Computed values

* one Pb atom on free-standing graphene with a four-atom hole (one C and its three neighbours): RPBE on r2SCAN+rVV10 geometries (remark: the same calculation in r2SCAN+rVV10 missed its lab check) binding energy at the global-minimum site with respect to the free atom, positive if bound 1.40 eV, energy at the penetration transition state, referenced to the free atom 1.59 eV, ΔE at the most stable site, relative to an adatom on the defect-free sheet -1.43 eV, saddle-point energy for permeation through the sheet, relative to an adatom on the pristine sheet 1.57 eV
* copper [Fm-3m], interstitial-interstitial H–N complex, 108-site cell, pair separation 5.07 Å, no common host neighbours, H with 6 and N with 6 Cu neighbours: PBEsol on rescaled r2SCAN geometries (remark: not checked against measurements) binding energy (positive for attraction) -0.004 eV
* single Zn atom on S-deficient freestanding monolayer 1T-PtS2, with a closest pair of S atoms removed from the top and bottom surfaces: HSE06+rVV10 on r2SCAN+rVV10 geometries (remark: the same calculation in r2SCAN+rVV10 missed its lab check; the empty opening is metastable) binding energy at the global-minimum site with respect to the free atom, positive if bound 1.97 eV, energy at the penetration transition state, referenced to the free atom -1.00 eV, ΔE at the most stable site, relative to an adatom on the defect-free sheet -1.18 eV, saddle-point energy for permeation through the sheet, relative to an adatom on the pristine sheet -0.21 eV
* single Fe atom on S-deficient freestanding monolayer 1T-ZrS2, with a closest pair of S atoms removed from the top and bottom surfaces: RPBE on r2SCAN+rVV10 geometries (remark: the same calculation in r2SCAN+rVV10 missed its lab check; the empty opening is metastable) binding energy at the global-minimum site with respect to the free atom, positive if bound 3.45 eV, energy at the penetration transition state, referenced to the free atom -2.24 eV, ΔE at the most stable site, relative to an adatom on the defect-free sheet 0.13 eV, saddle-point energy for permeation through the sheet, relative to an adatom on the pristine sheet 1.35 eV
* free-standing monolayer 1H-MoS2 with three empty S columns encircling one ring and one adsorbed Na atom: rev-vdW-DF2 on r2SCAN+rVV10 geometries (remark: the same calculation in r2SCAN+rVV10 missed its lab check) binding energy at the global-minimum site with respect to the free atom, positive if bound 2.85 eV, energy at the penetration transition state, referenced to the free atom 1.51 eV, ΔE at the most stable site, relative to an adatom on the defect-free sheet -1.66 eV, saddle-point energy for permeation through the sheet, relative to an adatom on the pristine sheet 2.70 eV
* Li/1H-MoTe2 monolayer with one upper-face Te monovacancy (one Li atom, no substrate): HSE06+rVV10 on r2SCAN+rVV10 geometries (remark: the same calculation in r2SCAN+rVV10 missed its lab check) binding energy at the global-minimum site with respect to the free atom, positive if bound 2.85 eV, energy at the penetration transition state, referenced to the free atom -0.54 eV, ΔE at the most stable site, relative to an adatom on the defect-free sheet -1.25 eV, saddle-point energy for permeation through the sheet, relative to an adatom on the pristine sheet 1.06 eV
* one zinc atom on free-standing monolayer 1H-WSe2 with one tungsten vacancy: r2SCAN+rVV10 (remark: this method missed its lab check) binding energy at the global-minimum site with respect to the free atom, positive if bound 3.17 eV, energy at the most stable site relative to bulk Zn -1.48 eV, ΔE at the most stable site, relative to an adatom on the defect-free sheet -2.99 eV
* one Mg atom on a free-standing pristine WSe2 monolayer with the trigonal prismatic 1H structure: HSE06+rVV10 on r2SCAN+rVV10 geometries (remark: the same calculation in r2SCAN+rVV10 missed its lab check) binding energy at the global-minimum site with respect to the free atom, positive if bound 0.30 eV, energy at the penetration transition state, referenced to the free atom 3.44 eV
* elemental silver [Fm-3m], In_Ag–Pd_Ag defect pair, supercell of 108 sites, pair distance 5.04 Å, ideal sites 5.03 Å apart, 2 shared host neighbours: RPBE on rescaled r2SCAN geometries (remark: the same calculation in r2SCAN missed its lab check on indium's pairs in Cu and Ag; may not be converged with the k-mesh) binding energy (positive for attraction) -0.018 eV
* single Y adatom on a free-standing h-BN monolayer containing a single B vacancy: RPBE on r2SCAN+rVV10 geometries (remark: the same calculation in r2SCAN+rVV10 missed its lab check) binding energy at the global-minimum site with respect to the free atom, positive if bound 10.83 eV, energy at the penetration transition state, referenced to the free atom -7.57 eV, ΔE at the most stable site, relative to an adatom on the defect-free sheet -10.88 eV, saddle-point energy for permeation through the sheet, relative to an adatom on the pristine sheet -7.63 eV
* one Hf atom on free-standing pristine graphene: r2SCAN+rVV10 (remark: this method missed its lab check) binding energy at the global-minimum site with respect to the free atom, positive if bound 1.64 eV, energy at the penetration transition state, referenced to the free atom 4.65 eV, energy at the most stable site relative to bulk Hf 5.05 eV, transition-state energy of through-layer migration, bulk hafnium as reference 11.33 eV
* lone platinum atom on a free-standing one-layer 1T-HfSe2 membrane with one missing Se atom in the top face: RPBE on r2SCAN+rVV10 geometries (remark: the same calculation in r2SCAN+rVV10 missed its lab check) binding energy at the global-minimum site with respect to the free atom, positive if bound 6.19 eV, energy at the penetration transition state, referenced to the free atom -3.95 eV, ΔE at the most stable site, relative to an adatom on the defect-free sheet -2.51 eV, saddle-point energy for permeation through the sheet, relative to an adatom on the pristine sheet -0.26 eV